First-principles data

Compound	Symmetry	System	Functional	Remark	Theoretical bandgap [eV]	measured
orthorhombic Ni5ZrO4(BO3)2	Pnma, no. 62	-	r²SCAN	-	2.15	-
Y4Ni4Ga	C2/m	-	r²SCAN	-	0.00	-
kyawthuite (BiSbO4)	-	-	DD-RSH-CAM with spin-orbit coupling	-	4.90	-
hexagonal SrAg5	P6/mmm, no. 191	-	r2SCAN+rVV10	-	0.00	-
tetragonal HgBeS2	I-42d, no. 122	start: HSE06	GW (G0W0@HSE06)	-	3.15	-
monoclinic Ca7Cu16CrS16	C2/m, no. 12	-	r2SCANh	-	1.23	-
Sc2Sn2O7	Pmmn	-	HSE	-	2.88	-
hexagonal LaPtInH2	P6_3/mmc, no. 194	-	r²SCAN	-	0.00	-
tetragonal Sr3Er2O5Br2	I4/mmm, no. 139	-	r²SCAN	4f levels left out	4.06	-
monoclinic SrTbF5	C2/c, no. 15	-	HSE	4f levels left out	9.43	-
cubic RuTeSe	P2_13, no. 198	-	HSE	-	1.19	-
triclinic Y16Al15RuO48	P-1, no. 2	-	r2SCAN0	-	3.59	-
olivine-type Mg2GeSe4	-	-	evGW0	-	3.21	band gap = 2.02 eV (orthorhombic, single crystal)
orthorhombic LaFeO3	Pnma, no. 62	-	HSE	-	3.64	-
La16GeSi23O72	Cm	-	r²SCAN	-	4.89	-
NiPSe3	C2/m	-	HSE	-	2.42	optical gap = 1.2 eV